First-principles data

[r²SCAN] CaMgS₂ in R-3m: calculated density = 2.63 g/cm3, energy above the lowest-energy combination of other phases = 28 meV/atom, cohesion energy = 4.47 eV/atom
[r²SCAN] AuLa₄O₁₈Si₅ in P1: calculated density = 4.86 g/cm3, energy above the lowest-energy combination of other phases = 136 meV/atom, cohesion energy = 6.29 eV/atom
[r²SCAN] NiIrSi in Pnma: calculated density = 12.66 g/cm3, energy above the lowest-energy combination of other phases = 48 meV/atom, density of states at the Fermi energy = 0.65 per eV per atom
[r²SCAN] Gd₂Ni₇ in R-3m: calculated density = 9.59 g/cm3, energy above the lowest-energy combination of other phases = -2 meV/atom, cohesion energy = 4.82 eV/atom, density of states at the Fermi energy = 0.78 per eV per atom
[r²SCAN] IMoS in F-43m: calculated density = 5.90 g/cm3, energy above the lowest-energy combination of other phases = -3 meV/atom, cohesion energy = 4.01 eV/atom
[r2SCAN+U] CCoN₂ in P6₃/mmc: calculated density = 3.92 g/cm3
[r²SCAN] MnFeAl4 in Cmmm: calculated density = 4.42 g/cm3, cohesion energy = 3.91 eV/atom, density of states at the Fermi energy = 0.293 per eV per atom
[r²SCAN] Al₂Pt₃Y in P6₃/mmc: calculated density = 11.80 g/cm3, energy above the lowest-energy combination of other phases = -37 meV/atom, cohesion energy = 5.98 eV/atom, density of states at the Fermi energy = 0.27 per eV per atom
[r²SCAN] AlPt₂Zn in Fm-3m: calculated density = 14.05 g/cm3, energy above the lowest-energy combination of other phases = 69 meV/atom, cohesion energy = 4.90 eV/atom, density of states at the Fermi energy = 0.38 per eV per atom
[r²SCAN] Ti3PdAl4 in P4/mmm: calculated density = 4.75 g/cm3, energy above the lowest-energy combination of other phases = 19 meV/atom, cohesion energy = 4.63 eV/atom, density of states at the Fermi energy = 0.62 per eV per atom
[r2SCAN+rVV10] SbTe₅ in P2/m: calculated density = 6.64 g/cm3, energy above the lowest-energy combination of other phases = 67 meV/atom, cohesion energy = 2.54 eV/atom, density of states at the Fermi energy = 0.46 per eV per atom
[r²SCAN] Ca2TiO4 in I4/mmm: calculated density = 3.68 g/cm3, energy above the lowest-energy combination of other phases = 43 meV/atom, cohesion energy = 6.23 eV/atom
[r2SCANh] In₁₂O₂₈RhV₃ in P1: calculated density = 6.65 g/cm3, energy above the lowest-energy combination of other phases = 90 meV/atom
[r²SCAN] As₇Au₈CrO₃₂ in C2: calculated density = 5.93 g/cm3, energy above the lowest-energy combination of other phases = 7 meV/atom, cohesion energy = 3.76 eV/atom
[r²SCAN] LaSc₂Se₄ in Cmcm: calculated density = 5.32 g/cm3, energy above the lowest-energy combination of other phases = 8 meV/atom, cohesion energy = 5.25 eV/atom, density of states at the Fermi energy = 0.38 per eV per atom
[r²SCAN] BaNi₂Sb₂ in C2/m: calculated density = 7.13 g/cm3, energy above the lowest-energy combination of other phases = -5 meV/atom, cohesion energy = 3.89 eV/atom, density of states at the Fermi energy = 0.65 per eV per atom